DFT results

We ran r²SCAN+rVV10 on an N atom (in C16H40N4Ta; bonded to C and Ta) of reacted Ta(NtBu)(NEt2)3 (turned into C16H40N4Ta (with H from the slab, on O)) on hydroxyl-covered monoclinic HfO2(-111) with OH densities of 2.3 nm⁻² (terminal) and 2.3 nm⁻² (bridging) (adsorbed at an areal density of 0.57/nm²) (remark: other products may be lower) and found that its d_N-C is 1.44 Å, its d_N-Ta is 1.80 Å and its height relative to the topmost heavy atom of the surface before adsorption is 4.1 Å.
When an N atom (bonded to 2 C and Hf, and to W of the surface) of intact adsorbed HfCp(NMe2)3 on W(110) (clean surface) (adsorbed at an areal density of 0.88/nm²) is calculated with r²SCAN+rVV10 (remark: partly dissociated, with a bond stretched by over 18%), the d_N-C is 1.47 Å, the d_N-Hf is 2.26 Å, the adsorbate–surface N–W bond length is 2.21 Å and the height relative to the topmost heavy atom of the surface before adsorption is 2.4 Å.
When an N atom (in C9H17N2Zr; bonded to 2 C and Zr, and to Zn of the surface; one of 2 alike) of the adsorbed product of the step ZrCp(NMe2)3 → Zr(C5H5)(NMe2)2* + NMe2* on bare wurtzite ZnO(10-10) (coverage 0.75 per nm²) is calculated with r²SCAN+rVV10 (remark: the product may have lower forms), the d_N-C is 1.47 Å, the d_N-Zr is 2.30 Å, the adsorbate–surface N–Zn bond length is 2.02 Å and the height relative to the topmost heavy atom of the surface before adsorption is 2.0 Å.
We ran r²SCAN+rVV10 on an N atom (bonded to 2 C and Hf) of intact adsorbed Hf(NEtMe)4 on clean, distorted cubic TaN(100) surface (adsorbed at an areal density of 0.65/nm²) (remark: the thin slab distorts; the surface is metastable, as it has a lower form) and found that its d_N-C is 1.45 Å, its d_N-Hf is 2.08 Å and its height relative to the topmost heavy atom of the surface before adsorption is 4.2 Å.
When an N atom (bonded to 2 C and Hf; one of 2 alike) of intact adsorbed Hf(NEtMe)4 on clean bixbyite In2O3(111) surface (adsorbed at an areal density of 0.56/nm²) is calculated with r²SCAN+rVV10, the d_N-C is 1.46 Å, the d_N-Hf is 2.10 Å and the height relative to the topmost heavy atom of the surface before adsorption is 3.7 Å.
When an N atom (in a molecule with no bond to the surface; bonded to C and Mo; one of 2 alike) of intact adsorbed Mo(NtBu)2(NMe2)2 on hydroxylated (0001) surface of α-Al2O3 with a bridging OH density of 15.3 nm⁻² (adsorbed at an areal density of 0.73/nm²) is calculated with r²SCAN+rVV10, the d_N-C is 1.44 Å, the d_N-Mo is 1.76 Å and the height relative to the topmost heavy atom of the surface before adsorption is 4.2 Å.
We ran r²SCAN+rVV10 on an N atom (in C2H6N; bonded to 2 C, and to 2 Ni of the surface) of the adsorbed product of the step Ti(NMe2)4 → Ti(NMe2)3* + NMe2* on bare Ni(111) (coverage 1.20 per nm²) (remark: the product may have lower forms) and found that its d_N-C is 1.46 Å, its adsorbate–surface N–Ni bond length is 1.97 Å and its height relative to the topmost heavy atom of the surface before adsorption is 1.7 Å.
When an N atom (in C4H11N2Sb; bonded to 2 C and Sb; accepting an H bond from O) of the adsorbed product of the step O-Sb(NMe2)2* + H → O-Sb(NMe2)(NMeCH2)* + H2 (earlier: Sb(NMe2)3 binds at O-H and loses NMe2 as HNMe2) on α-cristobalite SiO2(101) with 4.9 single silanols per nm² (coverage 0.61 per nm²) is calculated with r²SCAN+rVV10 (remark: the product may have lower forms), the d_N-C is 1.47 Å, the d_N-Sb is 2.11 Å, the H···A hydrogen-bond length (accepted from O) is 1.58 Å and the height relative to the topmost heavy atom of the surface before adsorption is 1.7 Å.